First-principles data

Compound & Space group & System & Theory & Remark & Result \\
\hline
β-Ga2O3 & C2/m & N on O's site next to S on O's site, charge +3, on the O site with 3 Ga at 1.84 to 1.94 Å & r2SCAN & such values missed their lab check, which had only other elements & initial-state chemical shift of the gallium 2p binding energy for one atom 3.5 Å from the centre of the defect, referenced to the perfect lattice 1.42 eV; initial-state chemical shift of the gallium 2p binding energy for one atom 4.5 Å from the centre of the defect, referenced to the perfect lattice 1.32 eV \\
wurtzite GaN & P63mc & In on Ga's site next to interstitial Li, charge +1 & r2SCAN & such values missed their lab check, which had only other elements & initial-state ΔEB(Ga 2p) w.r.t. perfect crystal (avg. of 2 atoms at r = 2.0 Å from defect center, lower-valued of 2 site types at this r) 0.58 eV; initial-state ΔEB(Ga 2p) w.r.t. perfect crystal (one atom at r = 2.0 Å from defect center, higher-valued of 2 site types at this r) 0.67 eV; initial-state Ga 2p ΔBE referenced to the defect-free host (1 atom, distance to defect center 3.8 Å, algebraic minimum over 2 nonequivalent sites at that distance) 0.61 eV; mean Ga 2p BE shift vs. defect-free bulk in the initial-state approximation (2 atoms 3.8 Å from the defect centre, higher-valued of 2 groups at this distance) 0.69 eV \\